Computed values

Within rev-vdW-DF2, an ordered monolayer of the thiol C6H5F9S (R-SH → RS* + ½ H2, R = 1H,1H,2H,2H-perfluorohexyl) on bare Mo(110) (3.58 molecules per nm², 1 per cell) (remark: this kind of calculation missed its lab check) is found to have a d<sub>SAM</sub> (top uncoated-surface atom to top adsorbate atom, excl. H) of 10.0 Å.
Within rev-vdW-DF2, an ordered monolayer of the sulfonic acid C4H10O3S (R-SO3H → RSO3* + ½ H2, R = butyl) on clean W(110) (packing density 4.72 molecules/nm², 1 per supercell) (remark: this kind of calculation missed its lab check) is found to have a d<sub>SAM</sub> (top uncoated-surface atom to top adsorbate atom, excl. H) of 7.1 Å.
Within rev-vdW-DF2, an ordered monolayer of the alkyne C10H18 (R-C≡CH → RCC* + ½ H2, R = octyl) on clean Cu(100) (packing density 5.26 molecules/nm², 2 per supercell) (remark: this kind of calculation missed its lab check) is found to have a d<sub>SAM</sub> (top uncoated-surface atom to top adsorbate atom, excl. H) of 11.5 Å.
Within rev-vdW-DF2, an ordered monolayer of the alcohol C8H18O (R-OH → RO* + H*, R = octyl, H* on a surface anion) on clean (0001) facet of α-phase Al<sub>2</sub>O<sub>3</sub> (packing density 5.11 molecules/nm², 1 per supercell) (remark: this kind of calculation missed its lab check) is found to have a d<sub>SAM</sub> (top uncoated-surface atom to top adsorbate atom, excl. H) of 11.6 Å.
An ordered monolayer of the thiol C6H5F9S (R-SH → RS* + H*, R = 1H,1H,2H,2H-perfluorohexyl, H* on a surface anion) on clean Cu<sub>2</sub>O(111) (packing density 3.23 molecules/nm², 1 per supercell) was studied in rev-vdW-DF2 (remark: this kind of calculation missed its lab check; a non-stoichiometric surface may be more stable; includes a rearrangement of the surface), where its d<sub>SAM</sub> (top uncoated-surface atom to top adsorbate atom, excl. H) equals 8.1 Å.
An ordered monolayer of the thiol C12H10S (R-SH → RS* + H*, R = biphenyl-4-yl, H* on a surface anion) on bare monoclinic HfO2(-111) (4.58 molecules per nm², 2 per cell) was studied in rev-vdW-DF2 (remark: this kind of calculation missed its lab check; protons moved, so the layer isn't quite the equation's product), where its d<sub>SAM</sub> (top uncoated-surface atom to top adsorbate atom, excl. H) equals 9.7 Å.
Within rev-vdW-DF2, an ordered monolayer of the thiol C10H5F17S (R-SH → RS* + ½ H2, R = 1H,1H,2H,2H-perfluorodecyl) on clean Ag(111) (packing density 3.47 molecules/nm², 1 per supercell) (remark: this kind of calculation missed its lab check; without the metal adatoms that real thiolates bind) is found to have a d<sub>SAM</sub> (top uncoated-surface atom to top adsorbate atom, excl. H) of 13.8 Å.
Within rev-vdW-DF2, an ordered monolayer of the phosphonic acid C11H25O4P (R-PO(OH)2 → RPO3H* + H*, R = 11-hydroxyundecyl, H* on a surface anion) on bare (001)-oriented monoclinic WO<sub>3</sub> surface (packing density 1.84 molecules/nm², 1 per supercell) (remark: this kind of calculation missed its lab check; protons moved, so the layer isn't quite the equation's product) is found to have a d<sub>SAM</sub> (top uncoated-surface atom to top adsorbate atom, excl. H) of 6.3 Å.
An ordered monolayer of the thiol C4H10S (R-SH → RS* + H*, R = butyl, H* on a surface anion) on clean (101) facet of anatase-phase TiO<sub>2</sub> (packing density 2.58 molecules/nm², 1 per supercell) was studied in rev-vdW-DF2 (remark: this kind of calculation missed its lab check; protons moved, so the layer isn't quite the equation's product), where its d<sub>SAM</sub> (top uncoated-surface atom to top adsorbate atom, excl. H) equals 3.7 Å.
An ordered monolayer of the amine C8H19N (R-NH2 → RNH2*, R = octyl) on clean TiN(100) (packing density 4.48 molecules/nm², 2 per supercell) was studied in rev-vdW-DF2 (remark: this kind of calculation missed its lab check), where its d<sub>SAM</sub> (top uncoated-surface atom to top adsorbate atom, excl. H) equals 10.6 Å.
Within rev-vdW-DF2, an ordered monolayer of the silanetriol C2H8O3Si (O-H* + R-Si(OH)3 → O-Si(OH)2R* + H2O, R = ethyl) on α-quartz SiO<sub>2</sub>(0001) surface with a geminal silanol density of 9.7 nm⁻² (packing density 3.25 molecules/nm², 2 per supercell) (remark: this kind of calculation missed its lab check; the silanes aren't cross-linked) is found to have a d<sub>SAM</sub> (top uncoated-surface atom to top adsorbate atom, excl. H) of 4.5 Å.
Within rev-vdW-DF2, an ordered monolayer of the thiol C11H24S (R-SH → RS* + ½ H2, R = undecyl) on clean Co(0001) (packing density 3.81 molecules/nm², 1 per supercell) (remark: this kind of calculation missed its lab check) is found to have a d<sub>SAM</sub> (top uncoated-surface atom to top adsorbate atom, excl. H) of 11.6 Å.
Within rev-vdW-DF2, an ordered monolayer of the phosphonic acid C2H7O3P (R-PO(OH)2 → RPO3H* + ½ H2, R = ethyl) on clean Ru(0001) (packing density 4.54 molecules/nm², 2 per supercell) (remark: this kind of calculation missed its lab check) is found to have a d<sub>SAM</sub> (top uncoated-surface atom to top adsorbate atom, excl. H) of 5.0 Å.
Within rev-vdW-DF2, an ordered monolayer of the amine C4H11N (R-NH2 → RNH2*, R = butyl) on bare (-111)-oriented monoclinic ZrO<sub>2</sub> surface (packing density 2.25 molecules/nm², 1 per supercell) (remark: this kind of calculation missed its lab check) is found to have a d<sub>SAM</sub> (top uncoated-surface atom to top adsorbate atom, excl. H) of 3.0 Å.